As measured, Li2S (Fm-3m) has a density of 1.66 g/cm³ (given as specific gravity). According to HSE, anticotunnite lithium sulphide has a computed minimum direct energy gap of 5.17 eV, a density ρ of 1.79 g/cm3 and a ΔE vs. competing phases of 59 meV/atom.

At the r²SCAN level, PbRu2O6 [P-31m, trigonal] shows a computed bandgap energy of 0.7 eV.

At the GGA-PBE level, NaGd3N2F4 [P-3m1] shows a net spin moment of 0.0 Bohr magnetons per atom.

At the PBEsol, quasi-harmonic to first order level, beta-SbO2 [C2/c] shows an αL (directional mean, 300 K, PBEsol) of 9.5 10⁻⁶/K, an average linear thermal expansion coefficient from 300 to 1000 K calculated with PBEsol of 11.1 10⁻⁶/K and a Grüneisen γ (PBEsol, 300 K) of 0.88.

According to r²SCAN, LiMnOF2 [Cc, monoclinic] has a largest atom-resolved magnetic moment of 3.19 μB, a saturation magnetisation μ_0M_s of 0.00 T and a FM stabilisation energy against the most favourable competing order of -2.4 meV per magnetic atom.

According to r²SCAN, SrRh3Sn2 [P6/mmm, hexagonal] has a V/N of 20 A^3/atom.

At the r²SCAN level, Cu2ZnGeS4 [P-42c] shows a V/N of 19 A^3/atom.

At the r2SCAN+U level, MnFeI2F2 [I4122] shows a net spin moment of 0.0 Bohr magnetons per atom.